Calculated properties

Hf6Hg4C5 [P-3m1] by r²SCAN => formation energy -0.76 eV per atom
CsCl-type LaAg by r²SCAN => formation energy -0.26 eV per atom
rhombohedral AuThN [R-3m, #166] by r2SCAN+rVV10 => formation energy -1.36 eV per atom
orthorhombic Ba2Y2Pd3Au [Pmm2, #25] by r²SCAN => formation energy -0.73 eV per atom
tetragonal EuCo2GeSi [I4mm, #107] by r²SCAN => formation energy -0.50 eV per atom
hexagonal RbAs4O6Br [P6/mmm, #191] by vdW-DF3-opt2 => formation energy -1.42 eV per atom
orthorhombic Ac2AsO2 [Cmce, #64] by GGA-PBEsol => formation energy -2.65 eV per atom
tetragonal ZrGa2Al [P4/mmm, #123] by r²SCAN => formation energy -0.48 eV per atom